wurtzite GaN (P6_3mc), Cd replacing Ga adjacent to Mn replacing Ga (Cd_{Ga}–Mn_{Ga}), charge -1, spin 2, about Cs symmetry, nucleus: Ga with 4 N at 1.91 to 1.95 Å, 3.21 Å from the atom with the most spin, mean of 2 alike; PBEsol on HSE06 geometries (remark: the isotropic part lacks core polarization); ⁶⁹Ga isotropic hyperfine coupling: 14.2 MHz; anisotropic part (A∥ − a_iso)/2 of the ⁶⁹Ga hyperfine interaction: 0.84 MHz
cubic GaP, Si replacing Ga adjacent to a P vacancy (Si_{Ga}–V_{P}), charge -1, spin 1/2, about C1 symmetry, nucleus: Ga with 3 P at 2.40 to 2.55 Å and 1 Ga at 2.69 Å, 3.45 Å from the atom with the most spin; PBEsol on HSE06 geometries (remark: a lower, rearranged state exists; the isotropic part lacks core polarization); ⁶⁹Ga isotropic hyperfine coupling: 242 MHz; anisotropic part (A∥ − a_iso)/2 of the ⁶⁹Ga hyperfine interaction: 4.89 MHz
β-Ga2O3 (C2/m), Ca replacing Ga adjacent to interstitial H (Ca_{Ga}–H_{i}), charge +1, spin 1/2, on the Ga site with 6 O at a mean 2.00 Å, about C1 symmetry, nucleus: Ga with 4 O at 1.80 to 1.90 Å, 1.9 Å from the atom with the most spin; PBEsol on HSE06 geometries (remark: the isotropic part lacks core polarization); ⁶⁹Ga isotropic hyperfine coupling: -55.2 MHz; anisotropic part (A∥ − a_iso)/2 of the ⁶⁹Ga hyperfine interaction: 1.64 MHz
ZB GaAs, Cr replacing Ga (Cr_{Ga}), charge 0, spin 3/2, about C3v symmetry, nucleus: Ga with 4 As at 2.45 to 2.47 Å, 3.99 Å from the atom with the most spin, mean of 6 alike; DD-PBE0 on HSE06 geometries (remark: the isotropic part lacks core polarization); ⁶⁹Ga isotropic hyperfine coupling: 25.0 MHz; anisotropic part (A∥ − a_iso)/2 of the ⁶⁹Ga hyperfine interaction: 0.12 MHz